First-principles data

[r2SCAN+rVV10] PtGa2Cl8 (C2/m): mean atomic volume = 26.5 Å³/atom
[r2SCAN shifted to the HSE06 gap] Ca₄AcO(BO₃)₃ (Cm): static refractive index n(0) = 1.71, high-frequency dielectric constant ε∞ = 2.94, refractive index at a wavelength of 589 nm = 1.73, long-wavelength birefringence = 0.033, birefringence Δn at 589 nm = 0.035, νd = 58